r2SCAN gives ScTa2C3 [Immm] a volume per atom of 11.4 Å^3/atom.
r²SCAN+rVV10 predicts that BaSiS3 [P2_1/c] has a modulus of rigidity of 15 GPa and a Young's modulus E of 39 GPa.
r²SCAN+rVV10 predicts that a Pt(111) coating on LaAlO3(11−20) (rhombohedral perovskite structure) has an interfacial distance of 1.98 Å.
r²SCAN with HSE06 band edges predicts that the BiCa–a-Al2O3 interface (remark: a learned potential made the glass; doubtful) has a p-type SBH of 4.89 eV.
r²SCAN+rVV10 with HSE06 band edges gives P42/mnm MgSb2O6(001) on I4/mmm Ba4As2O(001) a valence band offset ΔEv (positive if lower in Ba4As2O) of -3.29 eV and a conduction band offset ΔEc (positive if lower in Ba4As2O) of -1.15 eV.
r²SCAN+rVV10 with HSE06 band edges predicts that the SnO(001)/K2Se3(010) heterojunction has a valence band offset ΔEv (positive if lower in K2Se3) of 1.15 eV and a conduction band offset ΔEc (positive if lower in K2Se3) of -0.0903 eV.
r²SCAN+rVV10 with HSE06 band edges predicts that Pnma SrCO3(101) on P21/c TaON(100) has a valence band offset ΔEv (positive if lower in TaON) of -0.711 eV and a conduction band offset ΔEc (positive if lower in TaON) of 2.61 eV.
r²SCAN+rVV10 gives a TiN(100)/Ba2TiO4(001) junction a shortest interatomic distance across the interface of 2.10 Å and an interfacial dipole of 1.50 eV.
r²SCAN+rVV10 with HSE06 band edges gives TaS2(0001) on WS2(0001) (remark: this method failed a lab check: a barrier's change between two metals on one substrate) an n-type SBH of 1.37 eV and a p-type SBH of 0.137 eV.
r²SCAN+rVV10 gives a LiGa(110)/ZnSnSb2(100) junction, coincidence cell 2 a shortest interatomic distance across the interface of 2.56 Å and an interfacial dipole of -0.322 eV.
r²SCAN+rVV10 with HSE06 band edges predicts that the Si(110)/RuSb2(110) heterojunction has a valence band offset ΔEv (positive if lower in RuSb2) of 0.0246 eV and a conduction band offset ΔEc (positive if lower in RuSb2) of 0.619 eV.
r²SCAN+rVV10 with HSE06 band edges gives the MgF2(110)/Sc2Si2O7(010) heterojunction a valence band offset ΔEv (positive if lower in Sc2Si2O7) of -2.64 eV and a conduction band offset ΔEc (positive if lower in Sc2Si2O7) of 0.604 eV.
r²SCAN+rVV10 gives a Cr(110) coating on ScPO4(100) (zircon structure) (remark: this method failed a lab check: a work of adhesion's change between two substrates) a separation work of 1.07 J m⁻², a W_adh (upper limit 2 × metal surface energy) of 1.07 J m⁻² and a contact angle (CA) of 131 °.
r²SCAN+rVV10 with HSE06 band edges predicts that the ZnTe(111)A/Mg4Ta2O9(0001) heterojunction, coincidence cell 2 has a valence band offset ΔEv (positive if lower in Mg4Ta2O9) of 2.98 eV and a conduction band offset ΔEc (positive if lower in Mg4Ta2O9) of -0.869 eV.
r²SCAN+rVV10 gives a Ru5Si3(010)/MgTiO3(01-12) junction (remark: this method failed a lab check: work of separation) an ideal work of separation (W_sep) of 1.36 J m⁻².
r²SCAN+rVV10 gives a Li(110)/YB12(110) junction, coincidence cell 2 an ideal work of separation (W_sep) of 2.78 J m⁻², a shortest interatomic distance across the interface of 2.15 Å and a Φ(Li) − Φ(YB12) of -2.07 eV.
r²SCAN+rVV10 predicts that a monoclinic MoO2(10-1)/BaSiN2(010) junction has a shortest interatomic distance across the interface of 2.79 Å and an interfacial dipole of 4.22 eV.
r²SCAN+rVV10 predicts that a Dy2O2Te(103)/tetragonal BaTiO3(110) junction has an ideal work of separation (W_sep) of 1.48 J m⁻², a shortest interatomic distance across the interface of 2.01 Å and an interfacial dipole of 0.317 eV.
r²SCAN+rVV10 with HSE06 band edges predicts that the Mg3P2(100)/Cu2CdSiTe4(001) heterojunction has a valence band offset ΔEv (positive if lower in Cu2CdSiTe4) of -0.713 eV and a conduction band offset ΔEc (positive if lower in Cu2CdSiTe4) of 0.379 eV.
r²SCAN+rVV10 with HSE06 band edges gives the CaO2(001)/RbN3(101) heterojunction, coincidence cell 2 a valence band offset ΔEv (positive if lower in RbN3) of -0.252 eV and a conduction band offset ΔEc (positive if lower in RbN3) of -0.701 eV.
r²SCAN+rVV10 with HSE06 band edges predicts that Au(110) on MnTe(0001) (remark: this method failed a lab check: a barrier's change between two metals on one substrate) has an n-type SBH of 0.942 eV and a p-type SBH of 0.123 eV.
r²SCAN with HSE06 band edges predicts that the Cu/AlGaSb2(001) interface (remark: this method failed a lab check: a barrier's change between two contacts on one III–V crystal; this method failed a lab check: a barrier's change between two nitrides or other such compounds on Si or Ge) has an n-type SBH of 0.443 eV and a p-type SBH of 0.405 eV.
r²SCAN+rVV10 with HSE06 band edges gives the ZrGeO4(112)/SnTe(110) heterojunction, coincidence cell 2 a valence band offset ΔEv (positive if lower in SnTe) of -3.73 eV and a conduction band offset ΔEc (positive if lower in SnTe) of 1.84 eV.
evGW0 from r²SCAN predicts that Ca6TiO8 [Fm-3m] has a smallest direct gap from eigenvalue self-consistent GW0 of 6.59 eV.
r²SCAN+rVV10 with HSE06 band edges predicts that the Ag(110)–single-layer GaTe interface (remark: this method failed a lab check: a barrier's change between two contacts, against spectra) has an n-type SBH of 0.386 eV and a p-type SBH of 1.74 eV.
r²SCAN+rVV10 gives P63/mmc Ta2AlC(0001) on F-43m BAs(110) (remark: this method failed a lab check: work of separation) an ideal work of separation (W_sep) of 3.32 J m⁻².
a dielectric-dependent hybrid + spin-orbit coupling predicts that Ba0.5Pb0.5SnO3/SrZrO3, pseudomorphic on SrZrO3(001) has a valence band offset ΔEv (positive if lower in SrZrO3) of 0.366 eV, a calculated bandgap of Ba0.5Pb0.5SnO3 of 3.02 eV and a calculated bandgap of SrZrO3 of 5.93 eV.
r²SCAN+rVV10 gives Ir(111) on ZrSiO4(101) (zircon structure) an interfacial distance of 2.28 Å.
r²SCAN+rVV10 gives a polar orthorhombic ZrO2(110)/Cs2PtCl6(110) junction, coincidence cell 2 an ideal work of separation (W_sep) of 0.410 J m⁻², a shortest interatomic distance across the interface of 2.67 Å and an interfacial dipole of -0.115 eV.
r²SCAN+rVV10 predicts that a rhombohedral MoS2(0001)/BaAu2P4(001) junction has a shortest interatomic distance across the interface of 2.82 Å.
r²SCAN+rVV10 predicts that a Cu2ZnSnSe4(100)/SrTiO3(100) junction has an ideal work of separation (W_sep) of 0.341 J m⁻², a shortest interatomic distance across the interface of 2.82 Å and an interfacial dipole of -0.785 eV.
r²SCAN+rVV10 predicts that a Ti3B4(001)/Dy(0001) junction has an ideal work of separation (W_sep) of 2.40 J m⁻², a shortest interatomic distance across the interface of 3.10 Å and a Φ(Ti3B4) − Φ(Dy) of 0.648 eV.